DFT (PBEsol) gives GaInTi6 [Pm-3] a shear elastic modulus of 62 GPa and a Young's modulus (Y) of 159 GPa.

r²SCAN, against HSE06's band edges gives Pd_{Ag} in SnMgAgRbO4 [P21/c] a donor level below the CBM of 1.86 eV, an acceptor ionisation energy (E_A − E_V) of 2.04 eV, a deepest defect transition level, from the nearer of the VBM and CBM of 0.94 eV, a peak emission energy E_em of the defect of 1.57 eV and a classical capture barrier height in the configuration coordinate diagram of 2.06 eV.

r²SCAN+rVV10 predicts that ZnNa2SiSe4 [P4/nbm] has a K_0 of 34 GPa.

r²SCAN+rVV10 gives a (211)-oriented InAu2La2 surface [P4/mbm] a surface energy γ of 1.08 J m⁻².

r2SCAN meta-GGA predicts that a (0001)-oriented rocksaline WMgN2 surface (remark: may be polar) has a surface energy γ of 3.72 J m⁻².

r2SCAN meta-GGA gives V_{O}⁰ in ThSc8La7O24 [Pm] (O-rich growth conditions) an energy of formation of 6.64 eV.

r²SCAN+U gives NbTi2O6 [P42/mnm] a mean atomic volume of 11.0 Å3/atom.

HSE06+D3 gives RbGeP [R3m] a mean atomic volume of 25.4 Å3/atom.

r²SCAN+rVV10 predicts that Mo3Hg2I7Cl [P-1] has a density of 6.15 g/cm3, a signed distance to the hull of all other phases (positive above) of 42 meV per atom and an E_coh per atom of 2.82 eV atom⁻¹.

r2SCAN meta-GGA gives a (01-11)-oriented Zn4Ba4Ge19 surface [R3c] (remark: perhaps lowered by a distortion) a surface energy γ of 0.81 J m⁻².

r2SCAN meta-GGA gives a (112)-oriented Sn16PbCd7Mg8P32 surface [P-4] (remark: may be polar) a surface energy γ of 0.76 J m⁻².

r2SCAN meta-GGA predicts that ZnNi2La2 [Immm] has a shear elastic modulus of 19 GPa and a Young's modulus (Y) of 53 GPa.

r²SCAN+D4 predicts that Li4Th2Bi2Te3 [R-3m] has a K_0 of 26 GPa.

r²SCAN+U+rVV10 predicts that a (01-18)-oriented RbFeCO6Se surface [R3] (remark: perhaps lowered by a distortion) has a surface energy γ of 0.48 J m⁻².

r2SCAN meta-GGA gives a (0001)-oriented Zr6Rb2O6N3 surface [P63/mcm] a work function φ of 2.14 eV.

r2SCAN meta-GGA gives the (121) surface of Tm3Pt2Ga9 [Immm] a surface energy γ of 1.28 J m⁻².